La<sub>2</sub>FeNiO<sub>6</sub> [R-3] was studied in DFT-PBEsol, where its calculated band gap equals 0.00 eV. Within SCAN, SrB<sub>2</sub>C<sub>2</sub> [P4/mbm] is found to have a volume of 11.9 Å³/atom.